First-principles data

Task: estimate the ωB97M-V//ωB97X-D3(BJ) result for the gas-phase reaction H2O + Si(NH2)(OSiH3)3 → NH3 + Si(OH)(OSiH3)3 (second reactant: a molecular model of an amino group on oxide; surface modeled: silicon oxynitride) (remark: not checked against measurements).
Answer: activation enthalpy at 298 K (from separated reactants, singlet path) 81.1 kJ/mol

Task: estimate the ωB97M-V//ωB97X-D3(BJ) result for the gas-phase dissociative ionization e⁻ + MoO2Cl(NEtMe) → MoO2(NEtMe) + Cl⁺ + 2 e⁻ (remark: not checked against measurements).
Answer: thermochemical threshold energy at 0 K 17.23 eV

Q: What does LAK on r2SCAN geometries give for an O atom (bonded to 2 In, 1 Ga and 1 Zn; 2.34 Å from the defect) at an O vacancy holding one H (charge +1; as H on metal; the missing O was bonded to 2 In, 1 Ga and 1 Zn; nearest metals Zn at 2.0 Å, In at 2.1 Å, Ga at 2.3 Å, In at 2.5 Å and Zn at 3.2 Å) in amorphous In-Ga-Zn oxide (In:Ga:Zn = 3:1:2) (remark: such values missed their lab check; a learned potential made the glass)?
A: The quadrupole coupling C_Q of ¹⁷O is 2.19 MHz.

Q: What does RPBE on r2SCAN geometries give for tetragonal C1 N1 Ti2 (space group #141) (chemically ordered alloy)?
A: The formation energy (against diamond) is -1.24 eV/atom.

Task: estimate the rev-vdW-DF2//r2SCAN+rVV10 result for benzene adsorbed on dried amorphous SiO2, with strained, exposed Si and 1.4 free OH per nm² (undissociated, 0.69 molecules/nm²) (remark: the same calculation in r2SCAN+rVV10 missed its lab check; one small patch, and a learned potential made the glass; the surface is metastable, as it has a lower form).
Answer: adsorption energy (negative if bound) -0.61 eV

Q: What does HSE06 (partly with r2SCAN force constants) + T-matrix and Boltzmann transport give for a substitutional Ti impurity at the Al site in w-AlN (defects of charge +1, no scattering by free electrons or holes, mean over crystal directions) (remark: the same calculation in r2SCAN missed its lab check on dopants that give free carriers; the defect's scattering is probably a little low)?
A: The threshold defect concentration (lowering the lattice thermal conductivity at 300 K by 10%) is 1.7e+19 cm⁻³ and the threshold defect concentration (lowering the lattice thermal conductivity at 300 K by 50%) is 2.7e+20 cm⁻³.

Q: What does HISS + transition-state theory with a kT/h prefactor give for regular silicon-oxygen bond near the interface of amorphous La2O3 on amorphous SiO2 (2.7 Å into the amorphous SiO2 from interface 1, total charge 0, reaction: Si-O + a free H atom → Si• + H-O) (remark: one path at one site in one model; an end point may not be fully relaxed; may include a change elsewhere in the stack; more than one step, with one saddle converged; not checked against measurements)?
A: The log10 of the zero-point-corrected forward rate per second (at 125 °C) is 9.4 and the log10 of the zero-point-corrected forward rate per second (at 400 °C) is 11.1.

Q: What does rev-vdW-DF2//r2SCAN+rVV10 give for the etch step (*O)2(*SiH)SiH + HCl(g) → (*O)2SiHCl + *SiH2 (HCl breaking the Si-Si dimer bond; O inserted in two of its back bonds) on Si(100)-(2×1) passivated with one H per dimer atom (two per dimer) (in-plane supercell area: 1.18 nm2) (remark: not checked against measurements)?
A: The adsorption energy before reaction (negative if bound) is -0.12 eV and the reaction energy (from the separated reactants to the product) is -1.43 eV.

Task: estimate the HSE06 hybrid DFT result for Fe on Si's site in Si2N2O (space group Cmc21) (in its lowest form at each charge) (remark: the supercell may bias an open shell's anisotropy; not checked against measurements).
Answer: lowest principal value of the elastic dipole (positive if it expands the crystal) (charge -2, Fermi level at the valence band top) 8.9 eV, middle principal value of the elastic dipole (positive if it expands the crystal) (charge -2, Fermi level at the valence band top) 15.0 eV and highest principal value of the elastic dipole (positive if it expands the crystal) (charge -2, Fermi level at the valence band top) 19.6 eV

Q: What does HSE06 hybrid DFT give for an O vacancy with added F near the interface of amorphous SiO2 on amorphous InGaZnO4 (1.6 Å into the amorphous SiO2 from interface 1) (remark: one site in one model; includes a wider rearrangement of the stack; not checked against measurements)?
A: The binding energy (positive if bound) relative to interstitial F 3.8 Å into the amorphous SiO2 (Fermi level at the VBM of amorphous InGaZnO4) is 1.42 eV, the binding energy (positive if bound) relative to interstitial F 3.8 Å into the amorphous SiO2 (Fermi level at mid-gap of amorphous InGaZnO4) is 2.82 eV and the binding energy (positive if bound) relative to interstitial F 3.8 Å into the amorphous SiO2 (Fermi level at the CBM of amorphous InGaZnO4) is 2.82 eV.

Task: estimate the harmonic transition-state theory on r2SCAN+rVV10//rev-vdW-DF2 result for MoO(OH)Br2* + H* → MoOBr2* + H2O* on the Si-terminated (10-11) surface of hexagonal MoSi2 (remark: the same calculation in rev-vdW-DF2 missed its lab check on barriers; only an estimate, as no saddle converged).
Answer: log10 of the forward rate constant in s⁻¹ (200 °C, per site at unit coverages) -2.1, log10 of the forward rate constant in s⁻¹ (300 °C, per site at unit coverages) 0.6, log10 of the forward rate constant in s⁻¹ (400 °C, per site at unit coverages) 2.4 and log10 of the backward rate constant in s⁻¹ (300 °C, per site at unit coverages) 4.9

Task: estimate the r2SCAN meta-GGA result for an H atom (neighbours Ga at 1.59 Å (which has 3 O), In at 2.31 Å (5 O); nearest O at 2.60 and 2.70 Å) at an O vacancy holding two H (charge +2; as one H on metal and a hydroxyl; the missing O was bonded to 1 In and 2 Ga; nearest metals Ga at 1.8 Å, In at 2.1 Å, Ga at 2.2 Å, In at 3.3 Å and Ga at 3.6 Å) in amorphous oxide of In and Ga in the atomic ratio 1:2 (remark: such values missed their lab check, which had only other elements; a learned potential made the glass; the structure isn't a minimum in HSE06).
Answer: quadrupole coupling C_Q of ²H 0.071 MHz and field-gradient asymmetry η 0.09